[TASK on r²SCAN+rVV10 geometries] short-circuited W(110)/Hf0.5Zr0.5O2(001)/W(110) capacitor with a polar Pca2_1 film, 8 cation planes thick, ordered alloy, bcc W strained to fit the film, abrupt single-domain model, polarization counted from cubic fluorite, with 1/2 H added for each outermost cation at its top interface, at the bottom electrode (remark: the same calculation in r2SCAN+rVV10 missed its lab check; includes any change in the interface's bonding): Δφ_Bn on switching P from pointing toward the electrode to pointing away from it = -0.35 eV
[TASK on r²SCAN+rVV10 geometries] short-circuited Mo(110)/Hf0.5Zr0.5O2(001)/Mo(110) capacitor with a polar Pca2_1 film, 8 cation planes thick, ordered alloy, bcc Mo strained to fit the film, abrupt single-domain model, polarization counted from cubic fluorite, with 1/6 O added for each outermost cation at its top interface, at the bottom electrode (remark: the same calculation in r2SCAN+rVV10 missed its lab check; includes any change in the interface's bonding): Δφ_Bn on switching P from pointing toward the electrode to pointing away from it = 0.11 eV
[PBEsol on r²SCAN+rVV10 geometries] a shorted capacitor of polar (Pca21) Hf0.5Zr0.5O2 (111) between Ru(0001) electrodes, 6 cation planes thick, ordered alloy, hcp Ru strained to fit the film, abrupt single-domain model, polarization counted from cubic fluorite, with 1/4 O removed for each outermost cation at its top interface, at the top electrode (remark: the same calculation in r2SCAN+rVV10 missed its lab check; includes any change in the interface's bonding): Δφ_Bn on switching P from pointing toward the electrode to pointing away from it = -0.18 eV
[PBEsol with a finer k-mesh on r²SCAN+rVV10 geometries] a shorted capacitor of polar (Pca21) ZrO2 (111) between Ru(0001) electrodes, 6 cation planes thick, hcp Ru strained to fit the film, abrupt single-domain model, polarization counted from cubic fluorite (remark: the same calculation in r2SCAN+rVV10 missed its lab check; includes any change in the interface's bonding): Δφ_Bn on switching P from pointing toward the electrode to pointing away from it = -0.19 eV
[PBEsol on r²SCAN+rVV10 geometries] Al(111)/w-AlN(0001)/Al(111) capacitor in short circuit, 8 cation planes thick, fcc Al strained to fit the film, abrupt single-domain model (remark: the same calculation in r2SCAN+rVV10 missed its lab check; an electrode reconstructed; includes any change in the interface's bonding): Δφ_Bn on switching P from pointing toward the electrode to pointing away from it = -0.07 eV
[r²SCAN+rVV10] a shorted capacitor of polar (Pca21) Hf0.5Zr0.5O2 (001) between Re(0001) electrodes, 8 cation planes thick, ordered alloy, hcp Re strained to fit the film, abrupt single-domain model, polarization counted from cubic fluorite (remark: this method missed its lab check; the electrode is strained by up to 5.5%; includes any change in the interface's bonding): Δφ_Bn on switching P from pointing toward the electrode to pointing away from it = -0.60 eV, thick-film-scaled ΔΦ_B for electrons (P away from electrode − P toward electrode) = -0.52 eV, eff. screening length = -0.042 Å
[RPBE on r²SCAN+rVV10 geometries] shorted PbTiO3-based FeCAP (P4mm phase, (001) orientation) with Pt(001) electrodes, 17 cation planes thick, ending in TiO2, at -2% biaxial strain, fcc Pt strained to fit the film, abrupt single-domain model (remark: the same calculation in r2SCAN+rVV10 missed its lab check; includes any change in the interface's bonding): Δφ_Bn on switching P from pointing toward the electrode to pointing away from it = -0.22 eV
[r²SCAN+rVV10] shorted BaTiO3-based FeCAP (P4mm phase, (001) orientation) with Pt(001) electrodes, 17 cation planes thick, ending in BaO, at -2% biaxial strain, fcc Pt strained to fit the film, abrupt single-domain model (remark: this method missed its lab check; includes any change in the interface's bonding): Δφ_Bn on switching P from pointing toward the electrode to pointing away from it = -0.46 eV, thick-film-scaled ΔΦ_B for electrons (P away from electrode − P toward electrode) = -0.43 eV, eff. screening length = -0.042 Å
[PBEsol with a finer k-mesh on r²SCAN+rVV10 geometries] a shorted capacitor of tetragonal (P4mm) BaTiO3 (001) between TiC(001) electrodes, 16 cation planes thick, ending in TiO2 below and BaO above, rock-salt TiC strained to fit the film, abrupt single-domain model, at the bottom electrode (remark: the same calculation in r2SCAN+rVV10 missed its lab check; the electrode is strained by up to 8.2%; a band edge may be pinned at the Fermi level; sensitive to the k-mesh; carriers spilled into the film in r2SCAN+rVV10, so barriers and fields reflect a pinned band edge, not the interface; includes any change in the interface's bonding): Δφ_Bn on switching P from pointing toward the electrode to pointing away from it = 0.82 eV
[PBEsol on r²SCAN+rVV10 geometries] (0001)-oriented wurtzite-type Al0.75Sc0.25N between B-terminated TiB2(0001) electrodes at zero bias, 8 cation planes thick, ordered alloy with zigzag chains of the rarer cation, AlB2-type TiB2 strained to fit the film, abrupt single-domain model (remark: the same calculation in r2SCAN+rVV10 missed its lab check; the electrode is strained by up to 6.8%; includes any change in the interface's bonding): Δφ_Bn on switching P from pointing toward the electrode to pointing away from it = -1.23 eV
[spin-polarized r²SCAN+rVV10 on geometries relaxed without spin] shorted BaTiO3-based FeCAP (P4mm phase, (001) orientation) with Al(001) electrodes, 17 cation planes thick, ending in BaO, fcc Al strained to fit the film, abrupt single-domain model (remark: the same calculation in r2SCAN+rVV10 missed its lab check; an electrode reconstructed; sensitive to spin; carriers spilled into the film in r2SCAN+rVV10, so barriers and fields reflect a pinned band edge, not the interface; rough, as the potential in the film isn't linear; includes any change in the interface's bonding): Δφ_Bn on switching P from pointing toward the electrode to pointing away from it = -0.06 eV
[RPBE on r²SCAN+rVV10 geometries] Cu(110)/w-AlN(0001)/Cu(110) capacitor in short circuit, 8 cation planes thick, fcc Cu strained to fit the film, abrupt single-domain model (remark: the same calculation in r2SCAN+rVV10 missed its lab check; includes any change in the interface's bonding): Δφ_Bn on switching P from pointing toward the electrode to pointing away from it = 1.10 eV
[PBEsol on r²SCAN+rVV10 geometries] Au(111)/w-GaN(0001)/Au(111) capacitor in short circuit, 8 cation planes thick, fcc Au strained to fit the film, abrupt single-domain model (remark: the same calculation in r2SCAN+rVV10 missed its lab check; includes any change in the interface's bonding): Δφ_Bn on switching P from pointing toward the electrode to pointing away from it = 0.72 eV
[RPBE on r²SCAN+rVV10 geometries] a shorted capacitor of polar (Pca21) Hf0.5Zr0.5O2 (001) between Pt(110) electrodes, 8 cation planes thick, ordered alloy, fcc Pt strained to fit the film, abrupt single-domain model, polarization counted from cubic fluorite (remark: the same calculation in r2SCAN+rVV10 missed its lab check; the electrode is strained by up to 5.7%; an electrode reconstructed; includes any change in the interface's bonding): Δφ_Bn on switching P from pointing toward the electrode to pointing away from it = -0.46 eV
[TASK on r²SCAN+rVV10 geometries] Pt(111)/w-Al0.67Sc0.33N(0001)/Pt(111) capacitor in short circuit, 12 cation planes thick, ordered alloy with zigzag chains of the rarer cation, fcc Pt strained to fit the film, abrupt single-domain model (remark: the same calculation in r2SCAN+rVV10 missed its lab check; includes any change in the interface's bonding): Δφ_Bn on switching P from pointing toward the electrode to pointing away from it = -0.35 eV
[LDA on r²SCAN+rVV10 geometries] capacitor at V = 0 (film: wurtzite Zn0.67Mg0.33O (0001), both electrodes: TaN (111) with N termination), 8 cation planes thick, ordered alloy with zigzag chains of the rarer cation, rock-salt TaN strained to fit the film, abrupt single-domain model (remark: the same calculation in r2SCAN+rVV10 missed its lab check; an electrode reconstructed; sensitive to the k-mesh; carriers spilled into the film in r2SCAN+rVV10, so barriers and fields reflect a pinned band edge, not the interface; includes any change in the interface's bonding): Δφ_Bn on switching P from pointing toward the electrode to pointing away from it = -0.47 eV
[r²SCAN+rVV10] shorted capacitor of polar (Pca21) Hf0.5Zr0.5O2 (001) on Ti-ended TiN(111) and under W(110), 8 cation planes thick, ordered alloy, rock-salt TiN and bcc W strained to fit the film, abrupt single-domain model, polarization counted from cubic fluorite, at the top electrode (remark: this method missed its lab check; includes any change in the interface's bonding): Δφ_Bn on switching P from pointing toward the electrode to pointing away from it = -0.54 eV, thick-film-scaled ΔΦ_B for electrons (P away from electrode − P toward electrode) = -0.55 eV, eff. screening length = -0.044 Å
[PBEsol on r²SCAN+rVV10 geometries] tetragonal-phase (P4mm) BaTiO3(001) with RuO2-terminated SrRuO3(001) top and bottom contacts shorted together, 17 cation planes thick, ending in BaO, cubic perovskite SrRuO3 strained to fit the film, abrupt single-domain model (remark: the same calculation in r2SCAN+rVV10 missed its lab check; sensitive to spin; a band edge may be pinned at the Fermi level; includes any change in the interface's bonding): Δφ_Bn on switching P from pointing toward the electrode to pointing away from it = 0.68 eV
[LDA on r²SCAN+rVV10 geometries] a shorted capacitor of wurtzite AlN (0001) between Ag(111) electrodes, 8 cation planes thick, fcc Ag strained to fit the film, abrupt single-domain model (remark: the same calculation in r2SCAN+rVV10 missed its lab check; the electrode is strained by up to 5.3%; an electrode reconstructed; includes any change in the interface's bonding): Δφ_Bn on switching P from pointing toward the electrode to pointing away from it = 1.18 eV
[PBEsol on r²SCAN+rVV10 geometries] ferroelectric Pca2_1 HfO2(001) film sandwiched between Nb-terminated NbN(111) electrodes under short-circuit conditions, 8 cation planes thick, rock-salt NbN strained to fit the film, abrupt single-domain model, polarization counted from cubic fluorite (remark: the same calculation in r2SCAN+rVV10 missed its lab check; includes any change in the interface's bonding): Δφ_Bn on switching P from pointing toward the electrode to pointing away from it = -0.60 eV
[TASK on r²SCAN+rVV10 geometries] shorted capacitor of wurtzite Al0.67Sc0.33N (0001) on Ti-ended TiN(111) and under Al(111), 8 cation planes thick, ordered alloy with zigzag chains of the rarer cation, rock-salt TiN and fcc Al strained to fit the film, abrupt single-domain model, at the top electrode (remark: the same calculation in r2SCAN+rVV10 missed its lab check; the bottom electrode is strained by up to 5.6%; an electrode reconstructed; includes any change in the interface's bonding): Δφ_Bn on switching P from pointing toward the electrode to pointing away from it = -0.03 eV
[spin-polarized r²SCAN+rVV10 on geometries relaxed without spin] ferroelectric Pca2_1 Hf0.5Zr0.5O2(001) film sandwiched between Ti-terminated TiN(111) electrodes under short-circuit conditions, 8 cation planes thick, ordered alloy, rock-salt TiN strained to fit the film, abrupt single-domain model, polarization counted from cubic fluorite, with 1/6 O removed for each outermost cation at its top interface, at the bottom electrode (remark: the same calculation in r2SCAN+rVV10 missed its lab check; a band edge is near the Fermi level in r2SCAN+rVV10, so carriers may spill into the film; includes any change in the interface's bonding): Δφ_Bn on switching P from pointing toward the electrode to pointing away from it = 0.28 eV
[r²SCAN+rVV10] a shorted capacitor of wurtzite Al0.75Sc0.25N (0001) between Cr(111) electrodes, 8 cation planes thick, ordered alloy with zigzag chains of the rarer cation, bcc Cr strained to fit the film, abrupt single-domain model (remark: this method missed its lab check; the electrode is strained by up to 7.1%; an electrode reconstructed; sensitive to spin; includes any change in the interface's bonding): Δφ_Bn on switching P from pointing toward the electrode to pointing away from it = -0.07 eV, thick-film-scaled ΔΦ_B for electrons (P away from electrode − P toward electrode) = -0.07 eV, eff. screening length = -0.003 Å
[PBEsol on r²SCAN+rVV10 geometries] ferroelectric Pca2_1 ZrO2(001) film sandwiched between Ta-terminated TaC(111) electrodes under short-circuit conditions, 8 cation planes thick, rock-salt TaC strained to fit the film, abrupt single-domain model, polarization counted from cubic fluorite (remark: the same calculation in r2SCAN+rVV10 missed its lab check; includes any change in the interface's bonding): Δφ_Bn on switching P from pointing toward the electrode to pointing away from it = -0.53 eV